First-principles data

| Formula | Space group | Method | Bulk modulus [GPa] |
|---|---|---|---|
| tetragonal ordered HgS₀.₄Se₀.₄Te₀.₂ | No. 119 | DFT (PBEsol) | 52 |